First-principles data

chalcopyrite-type CuPN₂ was studied in r2SCAN shifted to the HSE06 gap, where its real part of the refractive index at 589 nm with the electric field perpendicular to c equals 2.39 and its refractive index nc at 589 nm equals 2.37.